[r2SCAN] MnPdGe [P6̄2m]: mean formation energy of a set of vacancies = 0.63 eV